DFT results

According to r2SCAN+rVV10, USb (uranium antimonide) (space group R-3m) has a net magnetization of 1.45 μB/atom.

At the DFT-r2SCAN level, Pr2Y4O9 (space group Cm) shows an atomic volume of 14.6 Å3/atom.

According to DFT-r2SCAN, filled skutterudite LaOs4Sb12 has a volumetric mass density of 9.54 g/cm³, an energy relative to the most stable decomposition products of -32 meV/atom, a cohesive energy (E_coh) of 4.20 eV per atom and a DOS at the Fermi level of 0.58 per eV per atom.

At the GW (G₀W₀@r2SCAN) level, Ra2SrTeO6 (space group Fm-3m) (start: r²SCAN) shows a calculated band-gap energy of 5.63 eV.